Simulation summary

When YCu2Ga2 (space group I4/mmm) is calculated with DFT (PBEsol) (remark: without LO-TO splitting), the highest zone-center phonon is 252 cm-1.

When Hf2ZrN (space group Cmmm) ([010] axis strained uniaxially by +2.4%) is calculated with DFT (r2SCAN) (remark: without LO-TO splitting), the highest zone-center phonon is 609 cm-1.